Simulation summary

formula & system & method & remark & forward barrier E$_a$,fwd, referenced to the adsorbed reactant [eV] \\
\hline
decomposition of surface-bound NCCN to 2 surface-bound CN fragments on the Ru(10$\bar{1}$5) facet & - & r²SCAN+rVV10//rev-vdW-DF2 & the same calculation in rev-vdW-DF2 missed its lab check & 0.27 \\
the reaction Mo(C6H6)(CO)* → Mo(C6H6)* + CO* on Mo(110) precovered with 8.0 O per nm² & 1.12 nm² cell & optB88-vdW//rev-vdW-DF2 & the same calculation in rev-vdW-DF2 missed its lab check on clean surfaces' barriers; the layer rearranges into a higher form than its reference, and a lower one may exist; the barrier may be too high, as the path starts above the reactants' lowest state & 0.99 \\